Calculated properties

Compound, Space group, System, Theory, Remark, Calculated band gap [eV]
AlNaF₄, "Cmcm, orthorhombic", "(110) facet, 3.5 Å thick", vdW-DF-cx, -, 6.2
ordered Cd₀.₅Hg₀.₅S, "I-42d, tetragonal", "(110) facet, 4.1 Å thick", HSE06, -, 2.5
ordered W₀.₅Mo₀.₅S₁.₅Se₀.₅, "Pm, monoclinic", -, PBE0@PBE, -, 2.1
MgB₂, -, "film, in (10-11) orientation,, approx. thickness 11 Å, Au instead of the outermost Mg", MS1, -, 0.0
Bi₃Ba, "Pm-3m, cubic", "(311) facet, 4.6 Å thick", HSE06, -, 0.0
Ti3WRu2, -, "(110) film, about 9 Å thick", HSE06, -, 0.0
AgRaPoF, "P4/nmm, tetragonal", "(100) facet, 4.7 Å thick", HSE06, -, 1.3
Cu₄Pd₄Pt, "I4/mmm, tetragonal", "(001) facet, 7.4 Å thick", HSE06, -, 0.0
FeTaTi₂, "P4/mmm, tetragonal", "(110) facet, 12.6 Å thick", BEEF-vdW, -, 0.0
LuYF₆, "Fm-3m, cubic", -, HSE06@PBE, -, 9.3
NbInO₄, "P2/c, monoclinic", "(010) facet, 5.8 Å thick", HSE06, -, 4.7
PrPd2Si2, I4/mmm, -, HSE06, not the ground state, 0.0